DFT results

At the hybrid DFT (HSE06) level, YAcRb2Se4 (P2/m, monoclinic) shows a theoretical electronic band gap of 2.98 eV.